Simulation summary

BeCd2S2Se (space group P3m1)
functional: GLLB-SC
hole mass (harmonic mean over directions): 0.414 m_e

monoclinic ordered WSe1.75Te0.25 (space group #8), +2.4% biaxial strain in the (100) plane
functional: GFN1-xTB (tight binding)
remark: doubtful
electron effective mass: 0.67 m_e

Sn2Ge2Se5S3, sheet, -2.4% biaxial strain in its plane
functional: GLLB-SC
electron effective mass: 0.37 m_e

monoclinic BiFe2O6Sb (space group #8), +2% biaxial strain in the (100) plane
functional: DFT-PBE
magnetic moment: 1.00 μB/atom

cubic intermetallic YIn3 (space group #221), at 10 GPa
functional: PET-OMAD-S (machine-learned potential)
lowest optical phonon at the zone centre (negative if imaginary): 115.5 cm⁻¹

Mo4SeTe7 (space group Pm)
functional: rev-vdW-DF2
theoretical smallest direct gap: 0.798 eV

monoclinic CuGeO2 (space group #8)
functional: rev-vdW-DF2
density: 5.955 g/cm³
mean distance to the nearest neighbour: 1.942 Å
lattice constant a: 4.999 Å
lattice constant b: 4.229 Å
lattice constant c: 9.206 Å
β of the conventional cell: 105.5 °

tetragonal neodymium nickel silicide (NdNi2Si2) (space group #139)
functional: DFT-PBEsol
density of states within about 0.2 eV of the Fermi level: 2.196 states/eV per atom
spin polarisation near the Fermi level: 62.03 %
largest spin moment on one atom: 2.931 μB

orthorhombic GeO4PbSr (space group #19), +2.25% biaxial strain in the (010) plane, other dimensions held
functional: DFT-PBE
remark: doubtful: the k-points may have missed a band edge, or a crossing of bands
electron effective mass: 1.04 m_e

ordered AsSeBr0.25Cl0.25I0.5, sheet, +2.25% uniaxial strain along a shortest lattice vector, other dimensions held
functional: HSEsol
remark: doubtful: the k-points may have missed a band edge, or a crossing of bands
electron affinity: 4.12 eV

ZnB4Sn (space group Pmmm), at 16 GPa
functional: DFT-r2SCAN
volume: 9.6 Å³/atom

cubic intermetallic Li2PdIn (space group #216), at 5 GPa
functional: DFT-PBE
theoretical band gap: 0.00 eV

monoclinic ordered Sn0.25Ge1.75C (space group #8)
functional: DFT-PBE
density: 5.685 g/cm³
mean distance to the nearest neighbour: 2.027 Å
lattice constant a: 13.44 Å
lattice constant b: 3.560 Å
lattice constant c: 8.576 Å
β of the conventional cell: 106.0 °

HgSbO2 (space group R-3m)
functional: DFT-PBEsol
remark: doubtful: it relaxed to a cell whose proportions differ from the given one's by over 8%
lowest optical phonon at the zone centre (negative if imaginary): 10.74 cm⁻¹

B2 InSb
functional: LDA (VWN)
density of states within about 0.2 eV of the Fermi level: 0.596 states/eV per atom
mean Fermi velocity: 11.36 10⁵ m/s
Drude plasma energy (mean over directions): 9.193 eV
resistivity times mean free path, ρλ (mean over directions): 7.233 10⁻¹⁶ Ω m²

Cd2HgSeTe2 (space group P3m1)
functional: DFT-PBE
volume: 34.0 Å³/atom